First-principles data

bare Pt(111) versus amorphous HfO2 with 6.7 OH per nm², initial uptake of MoO2Cl2 after the inhibitor butanethiol (100 Pa; a full layer wherever it stays), precursor at 10 Pa by transition-state theory on r²SCAN+rVV10 (no better than guessing on published processes) (remark: this method missed its lab check on sticking probabilities; first steps on ideal surfaces, not a film's selectivity; one patch of a glass that a learned potential made; the limits are for a further step that takes 1 s or no time; this approach missed its lab check on selectivity; uptake on Pt(111) is rough) => lower limit of log10 of the uptake rate on Pt(111) over that on HfO2 (250 °C) -24.0, upper limit of log10 of the uptake rate on Pt(111) over that on HfO2 (250 °C) -10.1